We ran RPBE on rescaled r2SCAN geometries on a free-standing 1.32 nm diameter [111] nanowire of cubic CoSi (P2₁3) (98-atom Co₄₉Si₄₉ repeat unit) and found that its DOS at EF is 0.598 states/(eV atom).
We ran HSE06 on oxygen vacancy (V_O) in amorphous indium niobium oxide with In:Nb = 5:1 (remark: a learned potential made the glass; not checked against measurements) and found that its standard deviation over sites of the lowest single-hop vacancy migration barrier, charge +2 is 0.29 eV.
When diffusion of the pair of substitutional Mg and a vacancy on Si sites along the (114)[1-10] symmetric tilt grain boundary in C11b MoSi2 is calculated with PBEsol (remark: not checked against measurements; may be too low, as the bulk's cell is small), the migration barrier in the easiest direction minus the bulk's, plus the segregation energy is -2.43 eV.
When the reaction AsH2* → AsH* + H* (decomposition of an adsorbed fragment; the group's H moves to a surface P atom that is three or more bonds from its site) at two bonded surface atoms (In-AsH2 and P-H) on otherwise clean InP(110) (1.47 nm² cell) is calculated with HSE06-D3(BJ)//r2SCAN+rVV10 (remark: not checked against measurements), the reaction energy is 0.61 eV.
We ran PBEsol ΔSCF on r2SCAN+rVV10 geometries on a C atom (in C6O5W; bonded to O and W, and to N of the surface) of reacted W(CO)6 (split into C6O5W (on Al and N) and O (on Al)) on bare AlN(10-10) (coverage 1.08 per nm²) (remark: its lab check passed, but had no case like this; other products may be lower; less sure, as electrons probably drifted into a level that the hole pulls down) and found that its C 1s binding energy (referenced to the vacuum level of the adsorbate-free surface, calibrated to one measured line) is 291.74 eV.
When a complex of an O vacancy defect and La replacing Zr in HfZrO₄ (Pc) (polar orthorhombic phase, Hf and Zr in alternate (001) planes, charge 0, spin 1/2, on the O site with 1 Hf and 2 Zr at a mean 2.11 Å, about C1 symmetry, nucleus: Zr with 6 O at 2.02 to 2.24 Å, 3.58 Å from the atom with the most spin) is calculated with HSE06 (remark: the isotropic part lacks core polarization), the ⁹¹Zr dipolar hyperfine term T (A∥ = a_iso + 2T) is -11.4 MHz.
We ran r²SCAN on a complex of N replacing As and Cu replacing Ga in ZB GaAs (lowest-energy configuration for each charge state) and found that its V_rel (q = -2, EF = VBM) is -33.4 Å3, its ΔV_rel (q = -2, EF = EC) is -68.9 Å3, its linear strain dependence of the formation energy under in-plane biaxial tension on (001), defect charge -2, Fermi level pinned at the valence band edge is 173 meV/%, its minimum ∂E_form/∂ε over orientations, uniaxial tension along [110] with lateral relaxation, charge state -2, Fermi level at Ev is 78 meV/% and its formation energy change per unit tensile strain under [110] uniaxial stress, highest value over orientations, q = -2, EF at the valence band maximum is 92 meV/%.
We ran rev-vdW-DF2 on Hf(CH3)Cp2 adsorbed on Si-terminated HfSi(210) (axes b < c < a) and found that its sum of net atomic Bader charges over the adsorbate is -0.09 e, its adsorption-induced work function shift Δφ for a surface area of 2.14 nm² per adsorbate is -0.60 eV and its highest unscaled harmonic adsorbate frequency ω_max is 3158 cm-1.
We ran DD-r2SCAN on Cu replacing Y in cubic Y₂O₃ (Y site, CN = 6 (O), d_avg = 2.28 Å, M = 2 μB (q = 0), 1 μB (q = -1), metastable at q = 0) (remark: the host also self-traps holes; such values missed their lab check) and found that its vertical emission energy for radiative capture of a hole by the defect in charge state -1 is 0.73 eV and its vertical photoionisation energy for hole release from charge state 0 is 3.28 eV.
When the reaction O-Si(NCO)3* + NH3 → O-Si(NCO)2(NH2)* + HNCO (co-reactant's ligand exchange; following O-H* + Si(NCO)4 → O-Si(NCO)3* + HNCO; the grafted Si is bonded to one O of the surface) on α-cristobalite SiO₂(101) with a single-silanol surface concentration of 4.9 × 10¹⁴ cm⁻² (A_cell = 1.63 nm²) is calculated with r2SCAN+rVV10 (remark: not checked against measurements; other bonds change too; the reference surface relaxed to a lower form), the overall reaction energy ΔE (isolated reactants → isolated products) is 0.37 eV, the reaction energy ΔEr before product desorption, referenced to the separated reactants is -0.31 eV and the energy change on desorption of the product molecule (adsorbed → gas) is 0.68 eV.
We ran r²SCAN on a Ga atom (bonded to 4 O; to 5 O without the defect; 3.14 Å from the defect) at interstitial H (charge +1; as a hydroxyl; nearest metals Ga at 2.4 Å, Ga at 2.5 Å, Ga at 2.7 Å, Ga at 3.1 Å and Ga at 3.4 Å) in non-crystalline Ga-Zn oxide of metal composition Ga:Zn = 5:1 (remark: not checked against measurements; a learned potential made the glass; includes a lasting rearrangement of the glass; without the cell's charged background, about 0.2 eV higher per unit of positive charge; with the core hole its sign may differ) and found that its initial-state gallium 1s core-electron binding energy minus its mean value in the film without defects is 0.35 eV and its initial-state ΔBE(Ga 1s) vs. the same atom without the defect is 0.06 eV.
When the wet-etch step in which aqueous HF₂⁻ breaks the Si-N bond of the SiBN cluster model SiF₃-NHBH₂ (associative attack at 1 molar etchant, with 3 more water molecules included explicitly) is calculated with B3LYP-D4/C-PCM (remark: this method missed its lab check; ωB97M-V's Si-N barriers are far below those from measured etch rates), the Gibbs free energy increase at 25 °C between the two points that define the ωB97M-V barrier is 57.4 kJ/mol.